DFT results

Li4Ge2Se5S (P1) by AM05 (remark: doubtful: it includes the strain energy of another functional's geometry) => energy of mixing ΔE_mix (reference states: Li2GeS3 and Li2GeSe3, both in space group Cc) 10.16 meV atom⁻¹